Calculations on diffusion of the O vacancy along the (10-14) twin boundary in corundum Al2O3 (charge +2) with r²SCAN (remark: not checked against measurements; no finite-size charge correction; the two grains differ in potential) yield an activation energy for migration along [-12-10] of 1.04 eV, an activation energy for migration along [-2021] of 0.90 eV and a migration barrier along the easiest direction, referenced to bulk of -0.98 eV.